DFT results

Within SCAN+rVV10, BaYAg2 in P4/mmm is found to have an electronic DOS in a window of about ±0.4 eV centered on the Fermi energy of 0.749 states/eV per atom. Within DFT-HSE06, Au5Sn in R32 is found to have an electronic DOS in a window of about ±0.4 eV centered on the Fermi energy of 0.229 states/eV per atom. SnGe3 in Pmn21 was studied in DFT-PBEsol, where its electronic DOS in a window of about ±0.4 eV centered on the Fermi energy equals 0.091 states/eV per atom. Within HSE12s, SbN2Se2 in C2/m is found to have an electronic DOS in a window of about ±0.4 eV centered on the Fermi energy of 0.294 states/eV per atom. Cd7STe6 in R-3m was studied in MGGAC (remark: doubtful), where its electronic DOS in a window of about ±0.4 eV centered on the Fermi energy equals 0.251 states/eV per atom. TiRh3 in R-3m was studied in DFT (LDA), where its electronic DOS in a window of about ±0.4 eV centered on the Fermi energy equals 0.915 states/eV per atom. Within DFT (LDA), Nb5Zn in Cmmm is found to have an electronic DOS in a window of about ±0.4 eV centered on the Fermi energy of 0.991 states/eV per atom. Within HSEsol, Sc2GeSe in C2/m is found to have an electronic DOS in a window of about ±0.4 eV centered on the Fermi energy of 0.154 states/eV per atom. La8AgAuAl2 in I4/mmm ([100], [001] shear strain component = +4.5%) was studied in TM, where its electronic DOS in a window of about ±0.4 eV centered on the Fermi energy equals 1.025 states/eV per atom, its E_strain equals 5.414 meV per atom and its shear stress σs equals 1.303 GPa. Within DFT-r2SCAN, Sr7CaP4 in R3m is found to have an electronic DOS in a window of about ±0.4 eV centered on the Fermi energy of 0.449 states/eV per atom. Within optB88-vdW, Zr3TiTa4Si4 in I4mm is found to have an electronic DOS in a window of about ±0.4 eV centered on the Fermi energy of 0.477 states/eV per atom. Pd5Pb7 in I4mm (on the lattice of Pd5Sn7) was studied in DFT-PBEsol, where its electronic DOS in a window of about ±0.4 eV centered on the Fermi energy equals 0.423 states/eV per atom. Sc6ZnHg2Al3 in Cmmm was studied in DFT-r2SCAN, where its electronic DOS in a window of about ±0.4 eV centered on the Fermi energy equals 0.624 states/eV per atom, its Γ-point frequency of the computational cell's topmost phonon branch equals 300.4 cm-1 and its excess enthalpy over a mechanical mixture of P4/mmm Sc2ZnAl and P4/mmm Sc2HgAl equals 5.639 meV per atom. Within r²SCAN+D3(BJ)+SOC, germanium ditelluride (GeTe2) in P2_1/c (at p = 6 GPa) is found to have an electronic DOS in a window of about ±0.4 eV centered on the Fermi energy of 0.238 states/eV per atom. Within mBEEF, CuAuSn in P42/mmc is found to have an electronic DOS in a window of about ±0.4 eV centered on the Fermi energy of 0.361 states/eV per atom. Hf4Zr2TiCrN4 in Imm2 was studied in DFT-r2SCAN, where its electronic DOS in a window of about ±0.4 eV centered on the Fermi energy equals 0.537 states/eV per atom, its spin polarization P close to the Fermi level equals 23.27 %, its Γ-point frequency of the computational cell's topmost phonon branch equals 540.4 cm-1 and its largest on-site spin moment equals 2.444 μB. TaW3Se7Te in P3m1 was studied in DFT (LDA), where its electronic DOS in a window of about ±0.4 eV centered on the Fermi energy equals 0.250 states/eV per atom. Within DFT (LDA), Sc6AlGaSi4 in C2/m (+1.6% biaxial strain in (001), no Poisson relaxation) is found to have an electronic DOS in a window of about ±0.4 eV centered on the Fermi energy of 0.596 states/eV per atom. Ta3AlC2 in P6_3/mmc (ε_[1-100] = +1.5%, uniaxial) was studied in N12, where its electronic DOS in a window of about ±0.4 eV centered on the Fermi energy equals 0.218 states/eV per atom. Within OFR2, ZrAgZn in P-6m2 is found to have an electronic DOS in a window of about ±0.4 eV centered on the Fermi energy of 0.550 states/eV per atom. Within BEEF-vdW, Pd2Co3 in I4/mmm is found to have an electronic DOS in a window of about ±0.4 eV centered on the Fermi energy of 1.093 states/eV per atom, a spin polarization P close to the Fermi level of -67.50 % and a largest on-site spin moment of 1.833 μB. Within vdW-DF3-opt2, Al3N2As in P3m1 is found to have an electronic DOS in a window of about ±0.4 eV centered on the Fermi energy of 0.142 states/eV per atom. Fe3CoNi2Zn2N2 in Fmmm was studied in DFT-HSE06, where its electronic DOS in a window of about ±0.4 eV centered on the Fermi energy equals 0.192 states/eV per atom, its spin polarization P close to the Fermi level equals -33.59 % and its largest on-site spin moment equals 2.923 μB. Within DFT-r2SCAN, Ta8NiSi3 in P422 is found to have an electronic DOS in a window of about ±0.4 eV centered on the Fermi energy of 0.597 states/eV per atom. Ta2Ru3 in Fmmm was studied in r²SCAN+D3(BJ)-ATM, where its electronic DOS in a window of about ±0.4 eV centered on the Fermi energy equals 0.605 states/eV per atom. In4NAs3 in Pmm2 was studied in r²SCAN+D3(BJ)-ATM, where its electronic DOS in a window of about ±0.4 eV centered on the Fermi energy equals 0.045 states/eV per atom. Within rMS-RPBEl, Sr3Ag2Sn2P4 in P-3m1 (on the lattice of Sr3Ag2Zn2P4) is found to have an electronic DOS in a window of about ±0.4 eV centered on the Fermi energy of 0.180 states/eV per atom. Within DFT-r2SCAN, Ta5W in P2/m is found to have an electronic DOS in a window of about ±0.4 eV centered on the Fermi energy of 1.091 states/eV per atom and a Γ-point frequency of the computational cell's topmost phonon branch of 177.4 cm-1. Within DFT (LDA), Nb3VNi4 in I4mm is found to have an electronic DOS in a window of about ±0.4 eV centered on the Fermi energy of 0.828 states/eV per atom. Within DFT-HSE06, Ba2SrLa3Ca6 in I4mm (under biaxial strain of +1.5% in the (110) plane) is found to have an electronic DOS in a window of about ±0.4 eV centered on the Fermi energy of 1.170 states/eV per atom, an E_strain of 1.412 meV per atom and a mean biaxial stress (tension positive) of 0.334 GPa. Within DFT-r2SCAN, Zr3TiNb2N6 in C2/m is found to have an electronic DOS in a window of about ±0.4 eV centered on the Fermi energy of 0.389 states/eV per atom, a Γ-point frequency of the computational cell's topmost phonon branch of 579.5 cm-1 and an excess enthalpy over a mechanical mixture of P4/mmm ZrNbN2 and P4/mmm ZrTiN2 of -13.01 meV per atom. Within DFT-PBEsol, Zr3TiV4Ge4 in I4mm is found to have an electronic DOS in a window of about ±0.4 eV centered on the Fermi energy of 0.528 states/eV per atom, a polycrystalline shear modulus in the Voigt-Reuss-Hill approximation of 69.38 GPa, an aggregate Young's modulus Y (VRH) of 182.0 GPa, a C11 of 347.8 GPa, a C12 of 34.81 GPa and a C13 of 92.07 GPa.